{"formula": "amorphous In-Ga-Zn oxide (In:Ga:Zn = 3:2:1)", "case": "O atom (bonded to 2 In, 1 Ga and 1 Zn; to 2 In and 1 Ga without the defect; 3.84 Å from the defect) at interstitial H (charge +1; as a hydroxyl; nearest metals Zn at 2.4 Å, In at 2.5 Å, Zn at 2.5 Å, Ga at 2.6 Å and Zn at 2.7 Å)", "xc": "HSE06 on r2SCAN geometries", "remark": "such values missed their lab check; a learned potential made the glass", "quadrupole coupling C_Q of ¹⁷O [MHz]": -1.63}
{"formula": "In-Ga-Zn oxide (amorphous, 5:1:3 metal atomic ratio)", "case": "O atom (bonded to 2 In and 2 Zn; 3.14 Å from the defect) at an O vacancy holding one H (charge +1; as H on metal; the missing O was bonded to 2 In and 2 Zn; nearest metals Zn at 1.9 Å, Zn at 2.0 Å, In at 2.2 Å, In at 2.4 Å and Ga at 3.3 Å)", "xc": "HSE06 on r2SCAN geometries", "remark": "such values missed their lab check; a learned potential made the glass", "quadrupole coupling C_Q of ¹⁷O [MHz]": 2.53}